{"formula": "AgAl₄Zn₅", "sg": "C2/m, no. 12", "xc": "DFT-r2SCAN", "energy of formation [eV/atom]": 0.03}